regular Si atom (as a self-trapping site) near the interface of HfO2/SiO2 on Si(001), within the amorphous SiO2 layer, 2.4 Å from its boundary with the upper (001) face of Si (interface 1), bonded neighbors of the site: 4 O by HSE06 (remark: one site in one model) => net spin moment (charge state 0) 0.00 μB
O vacancy near the interface of orthorhombic HfO2(100) on amorphous SiO2, o-HfO2, d = 1.8 Å from interface 1, 3 Hf neighbours by HSE06 (remark: one site in one model) => net spin moment (charge state -1) 1 μB, shortest distance across the vacancy, Hf-Hf (charge state -1) 3.50 Å, largest Hirshfeld spin of one atom, on Hf (charge state -1) 0.21 μB
α-cristobalite SiO2 (101) with silanol number αOH = 4.9 nm⁻² (single silanols), V atom (in ClH2NOV; bonded to O, N and Cl, and to O of the surface) of the adsorbed product of the step O-VOCl2* + NH3 → O-VOCl(NH2)* + HCl (earlier: VOCl3 binds at O-H and loses Cl as HCl), surface concentration Γ = 0.61 nm⁻² by PBEsol ΔSCF on r2SCAN+rVV10 geometries (remark: its lab check passed, but had no case like this; its calibration, in a metal, may not carry over; the product may have lower forms; less sure, as electrons probably drifted into a level that the hole pulls down; less sure for a transition metal in a compound) => core-level V 2p3/2 binding energy (from the vacuum level of the adsorbate-free surface, calibrated to one measured line) 522.68 eV
bare Al(111) substrate, ordered monolayer of the carboxylic acid C13H23F3O2 (R-COOH → RCOO* + ½ H2, R = 12,12,12-trifluorododecyl), molecular coverage 4.15 nm⁻², 2 per periodic cell by r2SCAN+rVV10 on rev-vdW-DF2 geometries (remark: not checked against measurements; a thicker slab binds a little more weakly) => reaction energy per molecule (from the uncoated surface and the gas, negative if favourable) -2.78 eV
gallium mononitride (GaN), beryllium–calcium defect pair (Be_Ga–Ca_Ga), total magnetic moment 1 μB for q = -1 and 0 μB for q = -2 by r²SCAN (remark: the pair isn't bound at some charges) => mass-weighted displacement ΔQ between the charge states (-1/-2) 1.59 amu^½ Å, largest displacement of an atom between the charge states (-1/-2) 0.13 Å
fluorinated m-HfO2(001) with 7.6 bridging F/nm², F atom (bonded to 2 Hf of the surface) of reacted F2 (split into 2 × F (on Hf)), surface concentration Γ = 0.95 nm⁻² by HSE06 ΔSCF on r2SCAN+rVV10 geometries (remark: its lab check passed, but had no case like this; one of several forms of this termination; the surface is metastable, as it has a lower form; other products may be lower) => core-level F 1s binding energy (from the vacuum level of the adsorbate-free surface, calibrated to one measured line) 691.12 eV
the reaction Mo(CH2CHCH2)Cp(CO)2* + O* → Mo(CH2CHCH2)(CO)2* + cyclo[CH(O)CHCHCHCH]* on Mo(111) by optB88-vdW//rev-vdW-DF2 (remark: the same calculation in rev-vdW-DF2 missed its lab check; the barrier may be far too high, as the path may not begin at the reactant's lowest pose; only an estimate, as no saddle converged) => activation barrier from the separately adsorbed reactants 1.86 eV
TS of the ligand exchange ZrCl4(g) + BBr3(g) → ZrBrCl3(g) + BBr2Cl(g), step 2 of 2 along the singlet reaction coordinate by ωB97X-D3(BJ) => Zr-Cl distance (bond that the reaction breaks) 3.72 Å, Zr-Cl Mayer bond order (bond that the reaction breaks) 0.06, B-Br distance (bond that the reaction breaks) 2.11 Å, B-Br Mayer bond order (bond that the reaction breaks) 0.78, Zr-Br distance (bond that the reaction forms) 2.69 Å, Zr-Br Mayer bond order (bond that the reaction forms) 0.64
reaction Mo((CH3)3CN)2(N(CH3)2)2(g) + 2 NH3(g) → MoN(s) + 2 CH3C(CH2)CH3(g) + 4 HCN(g) + 8 H2(g) + 1/2 N2(g) by rev-vdW-DF2 (remark: this method missed its lab check, putting depositions too far uphill) => electronic reaction energy 9.45 eV, reaction free energy with each gas at 1 bar (200 °C) -0.14 eV, reaction free energy with each gas at 1 bar (300 °C) -1.71 eV, reaction free energy with each gas at 1 bar (400 °C) -3.29 eV
indium gallium zinc oxide (InGaZnO4), primary knock-on oxygen atom, layered, Ga/Zn-ordered structure, axes b < a < c, bonded to 3 In and 1 Zn, 182-atom cell at 0 K, kicked about 3° off [001], 60° from pointing at a bonded neighbour, on a line that passes 1.7 Å from the Zn atom 4.1 Å ahead, one trajectory after a recoil of 14.3 eV by PBEsol on r2SCAN geometries (remark: not checked against measurements) => energy stored in the relaxed damage 5.50 eV
wurtzite AlN (P63mc), Mo on Al's site, charge -1, spin 2, about C1 symmetry, nucleus: Al with 4 N at 1.86 to 1.91 Å, 3.17 Å from the atom with the most spin by PBEsol on HSE06 geometries (remark: the isotropic part lacks core polarization) => isotropic ²⁷Al hyperfine coupling a 7.69 MHz, axial ²⁷Al hyperfine coupling b (A∥ = a + 2b) 0.49 MHz
zero-bias junction of w-Al0.86Sc0.14N(0001) with Nb-terminated NbN(111) on both sides, ferroelectric: 8 cation layers, single domain, ordering: zigzag minority-cation chains, electrodes: rock-salt NbN strained to the ferroelectric, interfaces: abrupt by TASK on r2SCAN+rVV10 geometries (remark: the same calculation in HSE06 missed its lab check) => electron barrier (interface that the polarization points away from) 1.32 eV, electron barrier (interface that the polarization points toward) 2.47 eV, hole barrier (interface that the polarization points away from) 3.29 eV, hole barrier (interface that the polarization points toward) 2.14 eV
amorphous multicomponent oxide with In, Ga and Zn cations in a mole ratio of 2:1:3, O atom (neighbours Ga at 1.92 Å (which has 4 O), In at 2.19 Å (6 O), In at 2.21 Å (5 O), In at 2.43 Å (6 O); 2.69 Å from the defect) at an O vacancy (charge +2; the missing O was bonded to 3 In and 1 Zn; nearest metals In at 2.2 Å, Zn at 2.4 Å, In at 2.4 Å, In at 2.5 Å and Zn at 2.8 Å) by LAK on r2SCAN geometries (remark: such values missed their lab check; a learned potential made the glass) => quadrupole coupling C_Q of ¹⁷O -3.48 MHz, field-gradient asymmetry η 0.67
copper (Cu) (Fm-3m, cubic), K impurity by r²SCAN (remark: this method missed its lab check on differences between solutes) => equilibrium activation energy of diffusion by vacancies, from its most stable site 1.24 eV
aqueous In(OH)2(H2O)-OIn(OH)2(H2O) + H2PO4⁻ reaction (In–O cleavage, In2O3 cluster model), explicit solvation by 3 further H2O, 1 mol dm⁻³ etchant, mechanism in which the metal first coordinates the new ligand by ωB97M-V/SMD//B3LYP-D4 (remark: this method missed its lab check; the metal has fewer neighbors than in many solids, so may react far more easily than its film; the metal may hold too few waters; ωB97M-V's barriers on metals are below measured ones; forms with a further bridge, which can be much lower, were left out) => log10 of the Eyring rate per bond in s⁻¹ (25 °C, 1 mol/L of etchant) 5.2
zirconium(IV) carbide (ZrC) (Fm-3m, cubic), stretched along [111], otherwise unconstrained by r²SCAN (remark: past the first instability in r2SCAN) => distance between the Zr-C neighbours that the load stretches most (at 17.5% tensile strain) 2.465 Å, distance between the Zr-C neighbours that the load stretches most (at 20% tensile strain) 2.484 Å, distance between the Zr-C neighbours that the load stretches most (at 22.5% tensile strain) 2.502 Å, distance between the Zr-C neighbours that the load stretches most (at 25% tensile strain) 2.522 Å, distance between the Zr-C neighbours that the load stretches most (at 27.5% tensile strain) 2.541 Å, distance between the Zr-C neighbours that the load stretches most (at 30% tensile strain) 2.561 Å